We ran r2SCAN+rVV10 on triclinic C7H6AgF3N2O2 in P-1, triclinic and found that its valence-band separation Ev1 − Ev2 is 0.46 eV. We ran r2SCAN+rVV10 on monoclinic SrBSe3 in P2_1/c, monoclinic and found that its valence-band separation Ev1 − Ev2 is 0.00 eV. We ran r²SCAN on tetragonal CsRb2Ca2F7 (cesium rubidium calcium fluoride) in I4/mmm, tetragonal and found that its valence-band separation Ev1 − Ev2 is 0.00 eV. We ran r2SCAN+rVV10 on triclinic C18H18SiSn in P-1, triclinic and found that its valence-band separation Ev1 − Ev2 is 0.00 eV. We ran r2SCAN+rVV10 on PmHICl in R3m and found that its valence-band separation Ev1 − Ev2 is 0.00 eV. When AgBSe2 in P21 is calculated with r²SCAN, the valence-band separation Ev1 − Ev2 is 0.76 eV. When tetragonal HoAgTe2 (holmium silver telluride) in P-42_1m, tetragonal is calculated with r2SCAN+rVV10, the valence-band separation Ev1 − Ev2 is 0.14 eV. We ran r²SCAN on orthorhombic NaCa2TcN4 (sodium calcium technetium nitride) in Pmn2_1, orthorhombic and found that its valence-band separation Ev1 − Ev2 is 0.00 eV. When sulvanite (Cu3VS4) is calculated with r²SCAN, the valence-band separation Ev1 − Ev2 is 0.00 eV. When monoclinic KTl2PaS4 (potassium thallium protactinium sulfide) in P2/m, monoclinic is calculated with r2SCAN+rVV10, the valence-band separation Ev1 − Ev2 is 0.89 eV. We ran r2SCAN+rVV10 on CsCaTbCl6 in P312 and found that its valence-band separation Ev1 − Ev2 is 0.00 eV. We ran r²SCAN on rhombohedral SrSiH6 in R-3m, rhombohedral and found that its valence-band separation Ev1 − Ev2 is 0.00 eV. When monoclinic Ca3MoO6 (calcium molybdenum oxide) in P2_1/c, monoclinic is calculated with r²SCAN, the valence-band separation Ev1 − Ev2 is 0.00 eV. When orthorhombic K2BeSe2 (potassium beryllium selenide) in Ibam, orthorhombic is calculated with r2SCAN+rVV10, the valence-band separation Ev1 − Ev2 is 0.22 eV. We ran r2SCAN+rVV10 on rhombohedral TlTbTe2 (thallium terbium telluride) in R-3m, rhombohedral and found that its valence-band separation Ev1 − Ev2 is 0.91 eV. When trigonal RbYMgBr6 (rubidium yttrium magnesium bromide) in P-31c, trigonal is calculated with r2SCAN+rVV10, the valence-band separation Ev1 − Ev2 is 0.00 eV. We ran r2SCAN+rVV10 on monoclinic Sn(SH)I in C2/m, monoclinic and found that its valence-band separation Ev1 − Ev2 is 0.15 eV. When monoclinic Na2LiPaSe4 (sodium lithium protactinium selenide) in P2/m, monoclinic is calculated with r2SCAN+rVV10, the valence-band separation Ev1 − Ev2 is 0.17 eV. When superhydrous phase B (Mg10Si3O14(OH)4) in Pnnm, orthorhombic is calculated with r²SCAN, the valence-band separation Ev1 − Ev2 is 0.00 eV. We ran r2SCAN+rVV10 on C24H24N2O2 in P-1 and found that its valence-band separation Ev1 − Ev2 is 0.79 eV. When rhombohedral CaSeF6 in R-3, rhombohedral is calculated with r²SCAN, the valence-band separation Ev1 − Ev2 is 2.18 eV. When trigonal CaPa2S6 (calcium protactinium sulfide) in P-31m, trigonal is calculated with r2SCAN+rVV10, the valence-band separation Ev1 − Ev2 is 0.00 eV. When alpha-BiBr is calculated with r2SCAN+rVV10, the valence-band separation Ev1 − Ev2 is 0.03 eV. When Sm2SnS5 in Pbam is calculated with r²SCAN, the valence-band separation Ev1 − Ev2 is 0.00 eV. We ran r2SCAN+rVV10 on monoclinic C2H6S2 in P2_1/c, monoclinic and found that its valence-band separation Ev1 − Ev2 is 0.00 eV. When TlAgPb2Cl6 in R3 is calculated with r2SCAN+rVV10, the valence-band separation Ev1 − Ev2 is 0.02 eV. When Cs2Tl2CdF6 in C2/m is calculated with r²SCAN, the valence-band separation Ev1 − Ev2 is 0.17 eV. We ran r²SCAN on triclinic Sr(PF6)F in P-1, triclinic and found that its valence-band separation Ev1 − Ev2 is 0.05 eV. When triclinic C14H11NO2 in P-1, triclinic is calculated with r2SCAN+rVV10, the valence-band separation Ev1 − Ev2 is 0.01 eV. We ran r2SCAN+rVV10 on BaSr3Cl8 in I4/mmm and found that its valence-band separation Ev1 − Ev2 is 0.00 eV. We ran r2SCAN+rVV10 on rhombohedral RbYPo2 in R-3m, rhombohedral and found that its valence-band separation Ev1 − Ev2 is 0.00 eV. When C5H4N2O3S2 in P-1 is calculated with r2SCAN+rVV10, the valence-band separation Ev1 − Ev2 is 0.32 eV.